First-principles data

With HSE06, we obtain for Mn on Si's site in Si2N2O [Cmc21] (charge 0, spin 3/2, about C1 symmetry, nucleus: Mn with 1 O at 1.77 Å and 3 N at 1.81 to 1.84 Å, part of the defect and with the most spin) (remark: transition-metal guests' couplings missed their lab check; the orbital term is left out, and may be large) a smallest-magnitude principal value of the ⁵⁵Mn hyperfine tensor of -62.7 MHz, an intermediate-magnitude principal value of the ⁵⁵Mn hyperfine tensor of -96.0 MHz, a ⁵⁵Mn hyperfine matrix eigenvalue with the largest absolute value of -140 MHz and a core-polarisation part of the ⁵⁵Mn Fermi contact term of -233 MHz.